{"formula": "amorphous InGaO_x (In/Ga = 1/2)", "case": "O atom (neighbours Ga at 1.81 Å (which has 4 O), In at 1.98 Å (4 O); 2.3 Å from the defect) at an O vacancy (charge +1; the missing O was bonded to 2 In and 1 Ga; nearest metals Ga at 1.9 Å, In at 2.1 Å, In at 2.7 Å, Ga at 3.5 Å and Ga at 3.5 Å)", "xc": "HSE06 on r2SCAN geometries", "remark": "a learned potential made the glass; this form is never the stable one in HSE06", "s-orbital spin population in the atom's PAW sphere [electrons]": 0.003, "p-electron spin moment of the atom within its PAW sphere [electrons]": 0.031}
{"formula": "unimolecular decomposition of WF3Cl(g) to WF3(g) and Cl(g)", "xc": "r2SCAN-D4//ωB97X-D3(BJ)", "remark": "not checked against measurements; a ground state's spin is unsure", "dissociation energy at 0 K [eV]": 4.02}
{"formula": "Sr-Sn co-doped wurtzite AlN with 4.17% Sr and 4.17% Sn on the cation sites", "case": "stress-free, one quasi-random Al44Sr2Sn2N48 cell", "xc": "DFT-PBEsol", "remark": "not checked against measurements", "a-axis lattice parameter [angstrom]": 3.163, "lattice constant c [angstrom]": 5.054}
{"formula": "(2×1) reconstruction of clean Si(001)", "case": "reaction AsH2C(CH3)3(g) → AsHC(CH3)3* + H* (dissociative adsorption) at facing atoms of two dimer rows (bare Si and bare Si), 2.36 nm² cell", "xc": "r2SCAN+rVV10", "remark": "a state with two lone dangling bonds may have a lower, spin-polarized form", "zero-point correction to the reaction energy (from the separated reactants to the product) [eV]": 0.03}
{"formula": "Si-substituted perovskite CaTiO3 (1 Si on Ti sites per 8 formula units)", "case": "stress-free, space group P-1, pseudocubic axes a ≤ b ≤ c", "xc": "r2SCAN+rVV10", "remark": "not checked against measurements", "cell length a [angstrom]": 3.777, "b-axis lattice constant [angstrom]": 3.782, "lattice parameter c [angstrom]": 3.785, "cell volume per formula unit [Å3]": 54.05, "mean bridging-anion bond angle between neighbouring octahedra [°]": 156.2, "maximum deviation of the cell angles from 90° [°]": 0.6}
{"formula": "pristine Cu(111)", "case": "Hf atom (bonded to 2 Cl and 10 C) of intact adsorbed HfCp2Cl2, coverage 1.14 per nm²", "xc": "r2SCAN ΔSCF on r2SCAN+rVV10 geometries", "remark": "not checked against measurements; less sure for a transition metal in a compound", "initial-state part of the Hf 4f7/2 shift (relative to Hf bonded to 2 Cl and 10 C in gaseous HfCp2Cl2, after adding the adsorbate-free surface's work function) [eV]": 0.99}
{"formula": "the reaction NHN* → NH* + N* on Mo(111)", "xc": "r2SCAN+rVV10//rev-vdW-DF2", "remark": "not checked against measurements", "ΔE_rxn (species adsorbed separately) [eV]": -2.04}
{"formula": "the aqueous equilibrium [NbF5(OH)]⁻ ⇌ [NbOF5]²⁻ + H⁺", "xc": "LC-ωPBE-D3(BJ)/SMD//B3LYP-D4 with no outer waters and a literature proton hydration energy", "remark": "the same calculation in ωB97M-V/SMD missed its lab check; the method's mean absolute error on like measurements is 4.1 log units", "acid dissociation exponent at 25 °C": 5.6}
{"formula": "Al5W", "sg": "P6322", "case": "W vacancy", "xc": "PBEsol + dilute-defect thermodynamics with r2SCAN vibrations", "remark": "the same calculation in r2SCAN missed its lab check on diffusion in compounds", "log10 of the equilibrium defect site fraction (per lattice site) at 400 °C, on-stoichiometry": -15.0, "log₁₀ of the thermal-equilibrium defect concentration per lattice site at 400 °C for an 0.2 at.% Al excess": -8.5, "log₁₀ of the thermal-equilibrium defect concentration per lattice site at 400 °C for an 0.2 at.% W excess": -21.7}
{"formula": "one Fe atom on free-standing monolayer 1H-WS2 with one S vacancy in the upper face", "case": "where it lands from above", "xc": "r2SCAN+rVV10", "QB(Fe) [e]": 0.33, "μ_Fe (Hirshfeld) [Bohr magnetons]": 2.67, "net spin moment [Bohr magnetons]": 2, "shortest Fe-W distance [angstrom]": 2.55}
{"formula": "amorphous InZnO_x (In/Zn = 1/3)", "case": "Zn atom (bonded to 4 O; 3.70 Å from the defect) at an O vacancy holding one H (charge -1; as H on metal; the missing O was bonded to 1 In and 3 Zn; nearest metals Zn at 1.5 Å, Zn at 1.8 Å, In at 2.0 Å, Zn at 2.5 Å and Zn at 3.1 Å)", "xc": "DFT (r2SCAN)", "remark": "such values missed their lab check; a learned potential made the glass; it may ionize in a larger cell; metals trap two of the electrons, and in HSE06 such forms are almost never as stable as charge +1", "C_Q (e²qQ/h) of ⁶⁷Zn [MHz]": 21.9, "ηQ": 0.19}
{"formula": "GaN", "case": "W(i), net spin 2 μB at charge +2 and 1 μB at charge +1, in a metastable form at charge +1", "xc": "HISS", "remark": "from an extrapolated curve; such barriers missed their lab check, and real ones can be far lower", "classical electron trapping barrier from configuration-coordinate potential energy curves, defect charge +2 before capture [eV]": 0.01}
{"formula": "the Σ11 (332)[1-10] symmetric tilt grain boundary in bcc Fe", "xc": "DFT (r2SCAN)", "remark": "not checked against measurements; r2SCAN probably overstates its magnetism", "separation work with plain, relaxed crystal surfaces as the final state [J/m^2]": 4.07}
{"formula": "α-cristobalite SiO2(101) surface with 4.9 single silanol groups per nm²", "case": "band of the Si-O stretch of OH bonded to Si (mixed with the bend of CH bonded to two C and Hf; motion of the slab's own bonds; the lower in wavenumber of 2 such; 2 modes per cell) at the reacting site after the step O-H* + HfCp(NMe2)3 → O-Hf(C5H5)(NMe2)2* + HNMe2, 1.6 nm² cell", "xc": "rev-vdW-DF2", "remark": "not checked against measurements; the product may have lower forms", "IR band intensity per simulation cell (electric field along the surface normal) [km/mol]": 54}
{"formula": "reaction SF5Cl(g) + e⁻ → SF4Cl⁻(g) + F(g)", "xc": "ωB97M-V//ωB97X-D3(BJ)", "remark": "not checked against measurements", "thermochemical threshold Eth(0 K) [eV]": -0.45}
{"formula": "gaseous Co2(CO)8", "case": "name: dicobalt octacarbonyl", "xc": "ωB97X-D3(BJ)", "net charge on each Co atom from Hirshfeld population analysis [e]": -0.07, "lowest sum of C and O Hirshfeld charges within one carbonyl ligand [e]": 0.01, "max. signed Hirshfeld charge on one CO ligand [e]": 0.02}